DFT results

Crystal & Space group & Case & Functional & Remark & Energy relative to the C2 order with 54% unlike pairs [meV/atom] \\
\hline
O3 S1 Si2 & C2 & C2 order with 38% unlike pairs & SCAN & doubtful: it includes the strain energy of another functional's geometry & -23.76 \\